Computed values

We ran PET-MAD-S 1.6+D3(BJ) (machine-learned potential) on HfTiO4 (space group Pmn21) and found that its average volume per atom is 18.6 Å^3/atom.
When orthorhombic TiTa3Mo4 (space group Cmm2, #35) (biaxial ε_∥ = +0.5%, (010) plane) is calculated with PBEsol, the density of states within about 0.2 eV of the Fermi energy is 0.909 states/eV per atom, the strain energy E_s is 0.624 meV/atom and the mean in-plane stress (negative in compression) is 1.533 GPa.
We ran PBE on orthorhombic Ti2N2O (space group Cmc2_1, #36) and found that its bulk modulus is 101 GPa.
When orthorhombic CaMn2O3 (space group Cmmm, #65) is calculated with PBE, the calculated band gap is 0.00 eV.